Formula & Symmetry & System & Functional & net μ_spin per cell [μB] & Largest atomic spin magnetic moment [μB] \\
\hline
Ba4N2HBr & R-3m, #166 & neutral V_Ba defect (6-fold site), 32-atom cell & SCAN+rVV10 & 1.999 & 0.456 \\
Cs3Cd3SCl5Br3 & Cm, #8 & middle pair & r²SCAN-L & 2 & 0.560 \\